DFT results

La2Pd4Ge3Si (P-4m2), neutral Pd vacancy (site 1 of 3), 30-atom cell by DFT (r2SCAN) → mean outward relaxation of the nearest neighbours around the defect -0.015 Å, largest atomic shift in the host crystal 0.069 Å
MgPbSe2 (P-1), neutral Se vacancy (next to 2 Mg and 4 Pb), 32-atom cell by DFT (r2SCAN) → mean outward relaxation of the nearest neighbours around the defect -0.129 Å, largest atomic shift in the host crystal 0.428 Å
Au1 Bi1 Sr1 (F-43m), neutral V_Sr, 24-atom supercell by DFT (r2SCAN) (remark: doubtful: two programs disagree under PBEsol) → mean outward relaxation of the nearest neighbours around the defect -0.699 Å
Pb4SSeTe2 (R-3m), neutral Se vacancy, 32-atom cell by DFT (r2SCAN) → mean outward relaxation of the nearest neighbours around the defect -0.077 Å, largest atomic shift in the host crystal 0.097 Å